| formula | system | functional | remark | result |
|---|---|---|---|---|
| amorphous In-Ga oxide (In:Ga = 2:1) | O atom (bonded to 4 In; 3.88 Å from the defect) at interstitial H (charge -1; as a hydroxyl; nearest metals In at 2.5 Å, Ga at 2.5 Å, In at 2.6 Å, In at 2.6 Å and In at 2.9 Å) | r²SCAN | such values missed their lab check; a learned potential made the glass; it may ionize in a larger cell; metals trap two of the electrons, and in HSE06 such forms are almost never as stable as charge +1; includes a lasting rearrangement of the glass | ¹⁷O C_Q -2.45 MHz; EFG asymmetry parameter η 0.81 |
| a-InGaZnO (In:Ga:Zn = 1:2:1) | O atom (bonded to 1 In, 2 Ga and 1 Zn; 2.40 Å from the defect) at an O vacancy holding two H (charge +2; as one H on metal and a hydroxyl; the missing O was bonded to 1 Ga and 3 Zn; nearest metals Zn at 1.8 Å, Zn at 1.9 Å, Zn at 2.1 Å, Ga at 2.4 Å and In at 3.4 Å) | HSE06 on r2SCAN geometries | such values missed their lab check; a learned potential made the glass | ¹⁷O C_Q -3.24 MHz |
| amorphous InGaZnO4 | O atom (bonded to 2 In and 2 Zn; 2.92 Å from the defect) at an O vacancy (charge +2; the missing O was bonded to 2 In, 1 Ga and 1 Zn; nearest metals In at 2.3 Å, Zn at 2.4 Å, In at 2.5 Å, Ga at 2.8 Å and Zn at 3.3 Å) | r²SCAN | such values missed their lab check; a learned potential made the glass | ¹⁷O C_Q 2.69 MHz; EFG asymmetry parameter η 0.68 |
| a-InGaZnO (In:Ga:Zn = 1:1:2) | O atom (bonded to 1 Ga and 3 Zn; 3.28 Å from the defect) at an O vacancy holding one H (charge +1; as H on metal; the missing O was bonded to 1 In, 1 Ga and 2 Zn; nearest metals Zn at 1.9 Å, Ga at 1.9 Å, In at 2.2 Å, Zn at 2.4 Å and In at 3.4 Å) | LAK on r2SCAN geometries | such values missed their lab check; a learned potential made the glass | ¹⁷O C_Q 2.09 MHz |